Computed values

The reaction C5H13O2Si* + H2 → C5H14O2Si + H* at a full inhibitor layer of trimethoxy(propyl)silane (bound by Si(nPr)(OMe)3 + H* → SiC5H13O2* + CH4O; 2.0 per nm²) on amorphous TiO2 surface with an OH density of 4.1 nm⁻² (1.46 nm² slab cell, gas phase at 10 Pa) was studied in transition-state theory on HSE06-D3(BJ)//r²SCAN+rVV10 (remark: r2SCAN+rVV10 missed its lab check on layers' densities and losses; one patch of a glass that a learned potential made), where its log10 of the first-order rate constant for reaction of the adsorbed species, in s⁻¹, at 250 °C equals -9.5.
Within HSE06 on r²SCAN+rVV10 geometries, a Pca2_1 Hf0.5Zr0.5O2 (011) slab in vacuum (4 cation layers) (polar axis c, Hf and Zr in alternate planes, 1×2 cell, with 1 × (O²⁻ added on the positive face and O²⁻ taken off on the negative face) per 75 Å² cell, faces named by its polarization as cut) (remark: not checked against measurements) is found to have an energy of the parent bulk crystal relative to the bulk monoclinic (P21/c) phase of 66.5 meV per cation.
the gas-phase dissociative electron attachment e⁻ + IrCp(PF3) → IrCp + PF3⁻ was studied in r²SCAN-D4//ωB97X-D3(BJ) (remark: not checked against measurements; a ground state's spin is unsure), where its thermochemical threshold Eth(0 K) equals 3.25 eV.
the aqueous conversion of [Fe(C2H4NO2)(OH)(H2O)3]⁺ (octahedral, sextet, ligand bound by 1 amine N and 1 carboxyl O) to [Fe(C2H4NO2)(OH)(H2O)2]⁺ (square pyramidal, sextet, ligand bound by 1 amine N and 1 carboxyl O) (balanced by liquid water; ligand, in any protonation state: glycinate) was studied in PBE0-D3(BJ)/SMD//B3LYP-D4 with no outer waters (remark: not checked against measurements), where its standard-state Gibbs free energy change (25 °C) equals 11.5 kJ/mol.
Within ωB97M-V, the gas-phase reaction CH2ICHO → CH2CO + HI (remark: spin-contaminated) is found to have an imaginary frequency of the transition state (magnitude) of 1355 1/cm, a C-H bond length in the transition state (breaking bond) of 1.251 Å, a C-I bond length in the transition state (breaking bond) of 3.656 Å and a transition-state I–H distance for the bond being formed of 1.983 Å.
Within rev-vdW-DF2, the SiH2Cl2 adsorbate on W(110) (remark: some starts fell apart, so it may be short-lived) is found to have a change in zero-point energy upon adsorption of -0.04 eV, an adsorbate net charge from Bader charge analysis of -0.80 e, an adsorbate-induced work function change, one adsorbate per 1.14 nm² of 0.12 eV and a maximum harmonic vibrational wavenumber of the adsorbate of 1600 1/cm.
Within HSE06-D3//r²SCAN+rVV10, EtSH adsorbed on hydroxylated monoclinic HfO2(-111), with 2.3 terminal OH and 2.3 bridging OH per nm² (coverage 0.76 per nm², intact) (remark: not checked against measurements) is found to have an adsorption energy (negative if bound) of -1.19 eV.
Within DD-r²SCAN, a vacancy–Si defect pair (V(N)–Si(N)) in β-Si3N4 (on N bonded to 3 Si at 1.73 Å on average and N bonded to 3 Si at 1.74 Å on average, magnetization 1 μB per cell at charge +3 and 0 μB per cell at charge +2) (remark: the pair isn't bound at some charges; such values missed their lab check) is found to have a reorganization energy in charge state +3, from the optimized geometry of charge state +2 of 0.69 eV, an electron–phonon coupling strength (Huang–Rhys factor) in charge state +3, from the geometry of charge state +2 of 12, an energy of the effective phonon mode at charge +3, 1D configuration coordinate for the +3/+2 transition of 48 meV, a reorganization energy in charge state +2, from the optimized geometry of charge state +3 of 0.75 eV, an electron–phonon coupling strength (Huang–Rhys factor) in charge state +2, from the geometry of charge state +3 of 12 and an energy of the effective phonon mode at charge +2, 1D configuration coordinate for the +3/+2 transition of 52 meV.
A Ga atom (neighbours O at 1.85, 1.87, 1.94, 1.98 and 1.98 Å; nearest metal Ga at 2.81 Å; 2.54 Å from the defect) at interstitial H (charge +1; as a hydroxyl; nearest metals Ga at 2.3 Å, Ga at 2.5 Å, Zn at 2.7 Å, Ga at 3.3 Å and In at 3.3 Å) in amorphous mixed oxide of indium, gallium and zinc in the atomic proportions 2:1:2 was studied in LAK ΔSCF on r²SCAN geometries (remark: not checked against measurements; a learned potential made the glass; includes a lasting rearrangement of the glass; without the cell's charged background, about 0.2 eV higher per unit of positive charge), where its XPS chemical shift ΔEb of the Ga 2p level relative to its mean in the defect-free film equals 0.02 eV.
charge-compensated B-doped tetragonal HfO2 (P42/nmc) with B on 6.25% of cation sites and vacancies on 1.56% of O sites (zero external stress, random alloy modelled by one Hf30B2O63 SQS) was studied in r²SCAN+rVV10 (remark: not checked against measurements; the tetragonal cell is distorted, and is tetragonal only on average), where its smallest pseudocubic lattice constant equals 5.043 Å, its second-longest pseudocubic lattice parameter equals 5.051 Å and its longest cell edge in the pseudocubic setting equals 5.176 Å.
Within r²SCAN+rVV10//rev-vdW-DF2, SiF4 adsorbed on Si-terminated ZrSi2(021) (axes c < a < b) (remark: the same calculation in rev-vdW-DF2 missed its lab check on binding energies) is found to have a Gibbs free energy change on adsorption (harmonic) at 200 °C and 10 Pa of 0.82 eV, a Gibbs free energy change on adsorption (harmonic) at 300 °C and 10 Pa of 1.03 eV and a Gibbs free energy change on adsorption (harmonic) at 400 °C and 10 Pa of 1.24 eV.
the reaction Si(CH3)(N(C(CH3)(NCH3))(CH3))* → SiN(C(CH3)(NCH3))(CH3)* + CH3* on Co(0001) was studied in optB88-vdW//rev-vdW-DF2 (remark: the same calculation in rev-vdW-DF2 missed its lab check), where its activation energy from the adsorbed reactant equals 1.29 eV.
Within LAK on r²SCAN geometries, an O atom (bonded to 4 In; 3.26 Å from the defect) at an O vacancy (charge 0; the missing O was bonded to 4 In; nearest metals In at 2.0 Å, In at 2.1 Å, In at 2.5 Å, In at 2.5 Å and Ga at 3.5 Å) in low-density non-crystalline InGaZnO4 (mass density 5.53 g/cm³) (remark: such values missed their lab check; a learned potential made the glass) is found to have a ¹⁷O quadrupolar coupling constant C_Q of -2.65 MHz.
Within harmonic transition-state theory on r²SCAN+rVV10//rev-vdW-DF2, SiH2CH3* → SiHCH3* + H* on C49 TiSi2(021) (Si-terminated, a < c < b setting) (remark: the same calculation in rev-vdW-DF2 missed its lab check on barriers) is found to have a 200 °C forward rate constant, log10(k/s⁻¹) of 9.1, a 300 °C forward rate constant, log10(k/s⁻¹) of 9.8, a 400 °C forward rate constant, log10(k/s⁻¹) of 10.2 and a log10 of the reverse reaction rate per site in s⁻¹ at unit coverages and 300 °C of 7.7.
Within PBE0-D3(BJ) on r²SCAN+rVV10 geometries, the reaction Si-O + H2O → Si-OH + H-O of one molecule with one Si-O bond in amorphous Zn2SiO4 (at the bond with the lowest transition state found) (remark: barely checked against measurements; a learned potential made the glass; probably about 0.2 eV too low, to judge by coupled cluster on molecules; the search is unsure in glasses with a metal; the molecule may have easier ways to react; includes the molecule's move from another atom, where it may react more easily) is found to have an activation energy relative to the molecule's lowest-energy state next to the bond of 0.83 eV.
An ordered monolayer of the aminosilane C14H16F17NSi (O-H* + R-SiMe2(NMe2) → O-SiMe2R* + HNMe2, R = 1H,1H,2H,2H-perfluorodecyl) on hydroxylated α-Al2O3(0001), with 15.3 bridging OH per nm² (2.04 molecules per nm², 2 per cell) was studied in r²SCAN+rVV10 on rev-vdW-DF2 geometries (remark: this kind of calculation missed its lab check; such changes were mostly too negative), where its ΔΦ (vacuum level shift, no band bending) equals 1.05 eV.